## TiSe2, sheet
GGA-PBE results
E_vac − EF: 5.34 eV

## PdNb₂S₄Se₂, nanosheet
r²SCAN results
E_vac − EF: 5.68 eV

## Nb2Se3S, sheet, +1.5% biaxial strain in its plane
r²SCAN results
E_vac − EF: 5.81 eV

## HfSnZr₂Te₈, nanosheet
HSE03 results
remark: doubtful: this k-mesh is coarse for a metal
E_vac − EF: 5.08 eV

## CoSe, sheet
LDA results
E_vac − EF: 4.43 eV

## FeI₂, nanosheet, -2% uniaxial strain along the shortest lattice vector
GGA-PBEsol results
E_vac − EF: 4.83 eV

## NbSe₂, nanosheet
GGA-PBEsol results
E_vac − EF: 4.98 eV

## VSnSe3S, sheet
GGA-PBEsol results
E_vac − EF: 5.41 eV

## HfTi₂Se₅Te, nanosheet, in the HfZr₂Se₅Te lattice
GGA-PBEsol results
E_vac − EF: 5.22 eV

## WTiSe₃Te, nanosheet, -1.5% in-plane biaxial strain
revPBE results
remark: doubtful
E_vac − EF: 5.27 eV

## CuO, nanosheet
HSE results
remark: doubtful: this k-mesh is coarse for a metal
E_vac − EF: 4.92 eV

## TaInPCl, nanosheet
GGA-PBE results
remark: doubtful
E_vac − EF: 4.16 eV